Calculated properties

formula & space group & theory & calculated minimum vertical gap of the isolated monolayer minus its band gap [eV] & depth of the highest occupied state below the vacuum level in an isolated layer [eV] & vacuum-level shift from one side of a freestanding layer to the other [eV] & calculated band gap shift of the free-standing single layer relative to the bulk [eV] & 2D magnetization M2D of a freestanding layer [μB per nm²] \\
\hline
monoclinic PbBi2O4 & P21 & optB86b-vdW & 0.05 & 4.42 & 0.00 & 0.13 & 0 \\
orthorhombic Bi2S3 & - & r2SCAN & 0.09 & 6.02 & 0.00 & 0.00 & 0 \\
Bi2Te3 & P-31c & r2SCAN+D4 & 0.21 & 5.62 & 0.00 & 0.31 & 0 \\